Computed values

When interstitial C in TaN (space group P-6m2) (most stable site, C takes a site of N and pushes that atom out, C next to 1 N, host N displaced off the lattice sites, C taken from diamond) is calculated with DFT (r2SCAN) (remark: not checked against measurements), the dissolution energy neglecting zero-point vibrations is 5.93 eV. We ran ωB97X-D3(BJ) on gaseous RuCl4 (remark: a ground state's spin is unsure) and found that its electric dipole moment is 0.01 D. We ran ωB97M-V/SMD//B3LYP-D4 on the reaction of H2O2 with SiH(OH)-Si in aqueous solution (Si-Si bond oxidation, (100)-like edge of a Si10 cage cluster capped with H) (3 additional explicit water molecules, 1 M etchant, stepwise oxidation) (remark: this method missed its lab check) and found that its electronic energy of the reactant complex relative to the isolated reactants is -37.8 kJ mol⁻¹, its ΔEel(separated reactants → TS1, Si–O formation + H transfer) is 10.7 kJ mol⁻¹, its electronic energy of formation of the first intermediate (adduct) from the isolated reactants is 7.9 kJ mol⁻¹, its electronic energy of the second transition state (hydrogen transfer) with respect to the isolated reactants is 21.1 kJ mol⁻¹, its ΔE_elec of INT2 (adduct) vs. separated reactants is 14.7 kJ mol⁻¹ and its electronic energy of the third transition state relative to the separated reactants (Si-O forms, Si-Si breaks, O-O breaks and 3 H transfers) is 29.2 kJ/mol. When an extra Mo atom in hydrogenated amorphous carbon (a-C:H) with 36% H (charge +2, Fermi level at mid-gap, mean over cells' lowest sites) is calculated with DFT (r2SCAN) (remark: not checked against measurements; the glass is a bond-switching model; charge or spin leaves the guest in some cells), the solution energy relative to bulk Mo is 5.51 eV and the solution energy (atomic Mo reference) is -0.11 eV. We ran optB88-vdW//rev-vdW-DF2 on Al(CH3)2 adsorbed on the Al/Ni-terminated NiAl(110) surface (remark: the same calculation in rev-vdW-DF2 missed its lab check) and found that its formation energy referenced to solid Al and gas-phase CH4 and H2 is 0.07 eV. We ran r2SCAN+rVV10 on a free-standing (011) film of 8 cation layers cut from polar orthorhombic (Pca21) HfO2 (polar axis c, with 1 × (O replaced by N on the positive face and H⁺ added on the negative face) per 37 Å² cell) (remark: not checked against measurements; rough, as the bare film leaves this phase) and found that its energy change relative to the clean slab per surface charge pair added, with NH3 uptake and H2O release (negative if favourable) is 1.952 eV. We ran LAK on r2SCAN geometries on Sb-substituted Si3Ge (P-4m2, 12.5% of the Ge sublattice, dopant concentration 1.5×10²¹ cm⁻³) (atomically ordered alloy, neutral dopants on a regular lattice, r2SCAN cell of the dopant-free crystal, SOC off) (remark: the same calculation in HSE06 missed its lab check) and found that its cc component of the optical mass tensor for undoped host bands rigidly filled to the same electron density is 0.508 m₀ and its rigid-band optical mass m*_opt perpendicular to c of the undoped crystal at matched electron density is 0.457 m₀. We ran LAK on r2SCAN geometries on C2/m β-Ga2O3 with 2.5% Ce substitution on the Ga sublattice (9.5×10²⁰ dopants/cm³) (ordered array of neutral impurities, 6 nearest-neighbor O, pure host's r2SCAN lattice, spin-orbit coupling neglected) (remark: not checked against measurements) and found that its theoretical undoped band-gap energy Eg0 is 3.245 eV. When a Zn atom (bonded to 4 O; 2.67 Å from the defect) at an O vacancy holding two H (charge +2; as one H on metal and a hydroxyl; the missing O was bonded to 3 In and 1 Zn; nearest metals In at 2.0 Å, In at 2.3 Å, In at 2.4 Å, Zn at 2.4 Å and Zn at 3.0 Å) in amorphous InGaZnO4 is calculated with DFT (r2SCAN) (remark: such values missed their lab check; a learned potential made the glass; the sign means little, as η is near 1), the zinc-67 quadrupolar coupling C_Q is 14.8 MHz and the EFG asymmetry parameter η is 0.97. We ran CCSD(T)//PBE0-D3(BJ) on the gas-phase reaction Mo(NH2)6 → Mo(NH2)5 + NH2 (remark: not checked against measurements) and found that its enthalpy of bond dissociation at 298 K is 160.5 kJ mol⁻¹. When the reaction Ru(C2H5)Cp(CO)2* → Ru(C2H4)Cp(CO)2* + H* on Ru(0001) precovered with 5.0 O per nm² (cell cross-section 1.59 nm^2) is calculated with harmonic transition-state theory on rev-vdW-DF2 (remark: this method missed its lab check on clean surfaces' barriers; may be too fast, as any rise to the separated fragments isn't counted), the decadic logarithm of the forward rate coefficient in s⁻¹ at 200 °C is 4.9, the decadic logarithm of the forward rate coefficient in s⁻¹ at 300 °C is 6.1, the decadic logarithm of the forward rate coefficient in s⁻¹ at 400 °C is 6.9 and the decadic logarithm of the reactive sticking coefficient at 300 °C in the absence of blocking by the layer is 0.0. When the carbon interstitial (C(i)) in monoclinic ZrO2 (space group #14) (charge +3, spin 1/2, about C1 symmetry, nucleus: O with 4 Zr at 2.12 to 2.27 Å, 3.02 Å from the atom with the most spin) is calculated with PBEsol on HSE06 geometries (remark: this charge is never the stable one), the isotropic hyperfine interaction with the oxygen-17 nucleus is -4.77 MHz, the ¹⁷O dipolar hyperfine coupling T (A∥ = a_iso + 2T) is -3.24 MHz, the e²qQ/h for ¹⁷O is -0.79 MHz and the spin density integrated over the atom's Voronoi cell is 0.023 electrons. When diffusion of the Pt(Co)-V(Co) complex in fluorite-type CoSi2 (space group #225) (path: the lowest for long-range travel) is calculated with DFT (r2SCAN) (remark: a rival form or path lies close; not checked against measurements), the migration volume ΔVm = ∂Em/∂P is 6.6 Å3, the lowest slope of migration energy vs. tensile biaxial strain in the (001) plane among hop orientations is -95 meV/%, the strain derivative of the migration barrier for biaxial strain in the (001) plane (tensile positive), maximum over orientations is -7 meV/%, the smallest signed change in migration barrier per unit tensile strain over all orientations, uniaxial stress along [100] is -56 meV/% and the highest change in migration barrier per unit tensile strain over all orientations, uniaxial stress along [100] is -2 meV/%. When an O atom (bonded to 3 In and 1 Zn; 3.06 Å from the defect) at an O vacancy holding one H (charge -1; as H on metal; the missing O was bonded to 3 In and 1 Ga; nearest metals Ga at 1.7 Å, In at 2.4 Å, In at 2.6 Å, In at 2.9 Å and In at 3.4 Å) in a-In–Ga–Zn–O with cation ratio In:Ga:Zn = 3:1:1 is calculated with HSE06 on r2SCAN geometries (remark: such values missed their lab check; a learned potential made the glass; it may ionize in a larger cell; metals trap two of the electrons, and in HSE06 such forms are almost never as stable as charge +1; includes a lasting rearrangement of the glass), the C_Q(¹⁷O) is -2.49 MHz. We ran DFT (r2SCAN) on Cl(i) diffusion in AuAl2 (space group #225) (at the energy maximum along the 3D migration pathway, 3 Al and 2 Au around Cl, host Al pushed off regular sites) and found that its vibrational quantum of Cl for the lower of two modes orthogonal to the reaction coordinate (rigid host) is 21 meV and its higher vibrational energy ħω of Cl perpendicular to the migration path (host atoms fixed) is 38 meV. We ran r2SCAN+rVV10 on an N atom (bonded to 2 H and N) of gaseous methylhydrazine (MeNHNH2) (isolated molecule) and found that its d_min(N–H) is 1.01 Å, its longest N–H bond length is 1.02 Å and its length of the N–N bond is 1.43 Å. We ran DFT (PBEsol) on NaCl-type Al0.83Sc0.17N with Ga substituting 16.7% of the cations (fully relaxed, single Al32Sc8Ga8N48 SQS) (remark: the same calculation in r2SCAN+rVV10 missed its lab check) and found that its relative energy with respect to the wurtzite phase is 223.9 meV per formula unit. When the reaction Si(nBu)(OH)3 → C4H11O3Si* + H* (by O-H scission, opening one of the surface's Si-O bonds; Si(nBu)(OH)3 = butyltrihydroxysilane) on SiOCH model surface of methylated a-SiO2 (2.8 Si-CH3/nm², 1.4 OH/nm²) (1.45 nm² surface unit cell, gas-phase pressure of 10 Pa) is calculated with transition-state theory on optB88-vdW//r2SCAN+rVV10 (remark: r2SCAN+rVV10 missed its lab check on sticking probabilities; one patch of a glass that a learned potential made; the slab may have a lower form), the Arrhenius activation energy of the surface reaction starting from the adsorbed state at 250 °C is 0.92 eV, the base-10 logarithm of the unimolecular rate constant from the adsorbed state in s⁻¹ at 250 °C is 3.6, the log10 kr (reverse reaction, kr in s⁻¹) at 250 °C is 1.6 and the log10(r_fwd / s⁻¹) per site at 250 °C, reverse reaction neglected is 0.2. We ran DFT (r2SCAN) on wurtzite AlN with Li on 12.5% of the cation sites and Si on 25% of the cation sites (stress-free, one quasi-random Al30Si12Li6N48 cell) (remark: the same calculation in r2SCAN+rVV10 missed its lab check) and found that its square of the thickness-mode electromechanical coupling factor kt is 6.2 %. When the asymmetric 44.4° grain boundary (1 -11 5)/(-1 -1 1) (Σ21) in bcc Mo is calculated with RPBE (remark: not checked against measurements), the grain boundary energy per unit area is 1.95 J m-2. When the gas-phase electron–HOF collision process yielding the OF⁺ fragment ion, a neutral H atom and 2 free electrons is calculated with PBE0-D3(BJ)//ωB97X-D3(BJ) (remark: not checked against measurements), the thermochemical threshold Eth(0 K) is 16.60 eV. We ran CCSD(T)//ωB97X-D3(BJ) on gaseous Et2S2 (name: diethyl disulfide) (remark: not checked against measurements; spin-contaminated) and found that its anion vertical electron detachment energy (VEDE) is 1.78 eV. When the gas-phase electron–FeH2(CO) collision process yielding the FeH(CO)⁺ fragment ion, a neutral H atom and 2 free electrons is calculated with r2SCAN-D4//ωB97X-D3(BJ) (remark: not checked against measurements; a ground state's spin is unsure), the thermochemical threshold Eth(0 K) is 9.92 eV. We ran optB88-vdW//rev-vdW-DF2 on CH3CHCH3* → CH3CCH3* + H* on W(110) (remark: not checked against measurements) and found that its ΔE_rxn (species adsorbed separately) is -0.29 eV. When the nitrogen interstitial (N(i)) in HfZrO4 (space group #7) (polar orthorhombic phase, Hf and Zr in alternate (001) planes, charge 0, spin 1/2, about C1 symmetry, nucleus: O with 2 Zr at 2.01 to 2.22 Å and 1 Hf at 2.14 Å, 2.53 Å from the atom with the most spin) is calculated with PBEsol on HSE06 geometries (remark: the sign means little, as η is near 1), the e²qQ/h for ¹⁷O is 1.28 MHz. When an In atom (bonded to 6 O at 2.07 to 2.52 Å) in a-In–Ga–Zn–O with cation ratio In:Ga:Zn = 1:2:1 (no defects, quench #2) is calculated with LAK on r2SCAN geometries (remark: such values missed their lab check, which had only other elements; a learned potential made the glass), the nuclear quadrupole interaction constant C_Q(¹¹⁵In) is -208 MHz. When polar orthorhombic Hf0.5Zr0.5O2 (space group 29) with a cation-site Ti fraction of 6.25% (one Hf15Zr15Ti2O64 quasi-random supercell as a single-domain (111) film, equibiaxial strain of -1%, Voigt axes set with 1 on the long axis and 3 on the polarization vector counted from the fluorite structure) is calculated with DFT-LDA (remark: not checked against measurements), the elastic stiffness constant C44 is 91 GPa, the elastic stiffness constant C55 is 100 GPa and the elastic stiffness constant C66 is 141 GPa. When iron at a substitutional site (Fe(Si)) in diamond cubic Si (charge 0, spin 2, about Cs symmetry, nucleus: Si with 3 Si at 2.34 to 2.36 Å and 1 Fe at 2.44 Å, 2.44 Å from the atom with the most spin) is calculated with PBEsol on HSE06 geometries (remark: not a gapped ground state in this method; rough, as it's sensitive to the k-mesh; the isotropic part lacks core polarization), the isotropic ²⁹Si hyperfine parameter A_iso is 8.47 MHz and the A_dip(²⁹Si) (A∥ = A_iso + 2A_dip) is 0.99 MHz. When InAs (space group F-43m) doped with S to 1.1×10²¹ cm⁻³ (6.25% substitution of As) (neutral dopant repeated periodically, cell clamped at the dopant-free r2SCAN+rVV10 lattice, SO coupling ignored) is calculated with HSE06 on r2SCAN geometries (remark: this method missed its lab check), the theoretical Eg(charged) − Eg(neutral) for the undoped host with as many extra electrons in jellium is -0.055 eV. We ran r2SCAN+rVV10 with HSE06 band edges on a substitutional indium impurity at the boron site (In(B)) in h-BN (Δμi = 0 for all elements, relative to the elemental phases) (remark: not converged with the cell's size; not checked against measurements) and found that its formation energy (EF = Eg/2) is 7.18 eV and its lowest-formation-energy charge state at midgap is 0.00 e. When the gas-phase dissociative electron attachment e⁻ + VO(OiPr) → VO⁻ + OiPr is calculated with ωB97M-V//ωB97X-D3(BJ) (remark: not checked against measurements), the thermochemical threshold Eth(0 K) is 2.95 eV. When dissociative ionization of gaseous SiHFBr2 into SiFBr2 + H⁺ + 2 e⁻ by electron impact is calculated with PBE0-D3(BJ)//ωB97X-D3(BJ) (remark: not checked against measurements), the thermochemical threshold Eth(0 K) is 17.31 eV.